Calculated properties

SrNiRuGe2 (I-4m2), +1.6% biaxial strain in the (100) plane; PBEsol; cell volume per atom: 18.4 Å³/atom
LaBiTe (P4/nmm); rVV10; cell volume per atom: 33.7 Å³/atom
TaNbW2Co8 (P3m1), -3% uniaxial strain along [1-100]; r2SCAN; cell volume per atom: 11.9 Å³/atom
MgPd3 (Pmmn); PBEsol; cell volume per atom: 15.0 Å³/atom
TaAlSi (P3112); mBEEF; cell volume per atom: 15.1 Å³/atom
CClSb (I4mm); r²SCAN+D3(BJ); cell volume per atom: 36.8 Å³/atom
Co2FeSi (P4/mmm); BEEF-vdW; cell volume per atom: 11.0 Å³/atom
elpasolite cesium silver bismuth bromide, under 1.5 GPa pressure; LDA; cell volume per atom: 32.0 Å³/atom
SnV2S5Te (P3m1), +1.5% biaxial strain in the (0001) plane; vdW-DF2; cell volume per atom: 23.4 Å³/atom
TiNbN2 (P4/mmm), -0.8% biaxial strain in the (001) plane; r2SCAN; cell volume per atom: 10.1 Å³/atom
carbon disulfide (CS2) (P4_2/mnm); r²SCAN+D3(BJ); cell volume per atom: 26.9 Å³/atom
H4CrO2I2 (Pmna), under 2.5 GPa pressure; r²SCAN+rVV10; cell volume per atom: 15.1 Å³/atom
Co2Cu7Sn3 (P3m1); PBEsol; cell volume per atom: 13.4 Å³/atom
PtAg3 (I4/mmm); r2SCAN; cell volume per atom: 16.6 Å³/atom
Hf5Ir (C2/m); r2SCAN; cell volume per atom: 20.5 Å³/atom
NaIF (I4/mmm); PBEsol; cell volume per atom: 23.6 Å³/atom
Ba2SnAl (R3m); PBEsol; cell volume per atom: 41.4 Å³/atom
CrCoF6 (R-3); SevenNet-0 (machine-learned potential); cell volume per atom: 13.6 Å³/atom
Ag2ZnBr2I2 (P1); r²SCAN+SOC; cell volume per atom: 32.9 Å³/atom
WPtNi2Al4 (R3m), +2.25% strain applied along the [11-20] axis; EAM (force field); cell volume per atom: 15.1 Å³/atom
CuAgGa4As2Te4 (C222), under 8 GPa pressure; PET-MAD-S 1.6 (machine-learned potential); cell volume per atom: 24.0 Å³/atom
NaCl-type neptunium nitride; PBEsol; cell volume per atom: 13.8 Å³/atom
MoPtPdCu (F-43m); PBEsol; cell volume per atom: 14.3 Å³/atom
Ga8N7Sb (I-42m); r2SCAN; cell volume per atom: 13.1 Å³/atom
C2ZnN2Se2 (C2/m), under 0.5 GPa pressure; PET-OMAD-S+D3(BJ) (machine-learned potential); cell volume per atom: 16.9 Å³/atom
Sn7Ga2O6 (C2/m); r2SCAN; cell volume per atom: 18.3 Å³/atom
ScAg5 (C2/m); HSE06; cell volume per atom: 18.3 Å³/atom
YOs2 (Fd-3m); PET-OMat-S (machine-learned potential); cell volume per atom: 18.2 Å³/atom
TaNbSn4 (I422), +3% biaxial strain parallel to (110); SevenNet-l3i5 (machine-learned potential); cell volume per atom: 23.4 Å³/atom
Ca2Au4GaGe3 (P-4m2), +0.5% strain applied along the [001] axis; PET-OMat-S (machine-learned potential); cell volume per atom: 21.1 Å³/atom
Y4SeO2 (R-3m), -0.5% biaxial strain in the (11-20) plane; PET-OMat-S (machine-learned potential); cell volume per atom: 19.6 Å³/atom
MnCo4Al5 (P4/mmm), +0.75% strain applied along the [100] axis; PBEsol; cell volume per atom: 11.5 Å³/atom